4H-silicon carbide (space group P6<sub>3</sub>mc), Mo<sub>i</sub> center, 4H polytype, charge +2, spin 1, about Cs symmetry, nucleus: Si with 4 C at 1.77 to 2.07 Å and 1 Mo at 2.20 Å, 2.2 Å from the atom with the most spin
functional: r²SCAN on HSE06 geometries
remark: the ground state is unsure; the isotropic part lacks core polarization
isotropic ²⁹Si hyperfine coupling a: 11.2 MHz
axial ²⁹Si hyperfine coupling b (A∥ = a + 2b): -0.82 MHz

silicon-I, Bi<sub>Si</sub> center, charge 0, spin 1/2, about Td symmetry, nucleus: Si with 4 Si at 2.36 Å, 3.86 Å from the atom with the most spin, mean of 12 alike
functional: DD-PBE0 on HSE06 geometries
remark: the cell is far too small for this state; the isotropic part lacks core polarization
isotropic ²⁹Si hyperfine coupling a: -0.13 MHz
axial ²⁹Si hyperfine coupling b (A∥ = a + 2b): -0.57 MHz